First-principles data

Formula  Symmetry  Case  Method  Result
WMo₂C₃  P6̄m2  Cr at the Mo position, 1 in 8  r2SCAN  density of states within about 0.4 eV of the Fermi energy 0.211 states/eV per atom
TaTi₃Si₄  Pmmm  Sn at the Si position (site 2 of 2), 25% Sn  optB88-vdW  density of states within about 0.4 eV of the Fermi energy 0.610 states/eV per atom
CaCu5-type lanthanum pentanickel  P6/mmm  -  LDA  density of states within about 0.4 eV of the Fermi energy 1.105 states/eV per atom; spin polarisation of the electronic states near the Fermi level -20.89 %; largest local magnetic moment (spin contribution) 0.263 μ_B
YNbB₄  Pmmm  -  optB88-vdW  density of states within about 0.4 eV of the Fermi energy 0.149 states/eV per atom
1T-platinum(IV) selenide  -  under -1.5% of biaxial strain in the (0001) plane  GFN1-xTB (tight binding)  density of states within about 0.4 eV of the Fermi energy 0.434 states/eV per atom
Hf₄ZrN₅  I4/m  Cl at the N position (next to 5 Hf and 1 Zr), 6.67% Cl  PBEsol  density of states within about 0.4 eV of the Fermi energy 0.326 states/eV per atom
Si₂CGe  P4̄m2  -  LDA  density of states within about 0.4 eV of the Fermi energy 0.118 states/eV per atom
Ba₂LaCu₂TaO₈  P4/mmm  neutral Ta-on-Cu antisite defect, 28-atom cell  r2SCAN  density of states within about 0.4 eV of the Fermi energy 0.110 states/eV per atom
hexagonal chromium heminitride  -  -  PBEsol  density of states within about 0.4 eV of the Fermi energy 1.038 states/eV per atom
Ti₂CrCN₂  P3̄m1  S at the C position, 1 in 4  PBEsol  density of states within about 0.4 eV of the Fermi energy 0.405 states/eV per atom; spin polarisation of the electronic states near the Fermi level -1.39 %; total spin moment ms of the cell 7.619 μ_B; largest local magnetic moment (spin contribution) 2.248 μ_B
LaPt₂Zn  P6₃/mmc  In at the Zn position (site 1 of 3), 1 in 6  PBE  density of states within about 0.4 eV of the Fermi energy 0.469 states/eV per atom
NbSiC₂  R3m  Al at the Si position, 14.3% Al  PBE  density of states within about 0.4 eV of the Fermi energy 0.372 states/eV per atom
PtNi₂CuAl₆  P3m1  -  LDA  density of states within about 0.4 eV of the Fermi energy 0.226 states/eV per atom
SnSi₃CGe₃  P3m1  neutral Ge-on-Sn antisite defect, 32-atom cell  GFN1-xTB (tight binding)  density of states within about 0.4 eV of the Fermi energy 0.254 states/eV per atom
Ni₃RhCu₂Al₂  Fmm2  -  PBEsol  density of states within about 0.4 eV of the Fermi energy 0.694 states/eV per atom; E_mix (ref. Ni₂CuAl and Rh₂CuAl, both Pmm2) 20.90 meV/atom
ZrWS₄  P6̄m2  In at the Zr position, 1 in 4  LDA  density of states within about 0.4 eV of the Fermi energy 0.194 states/eV per atom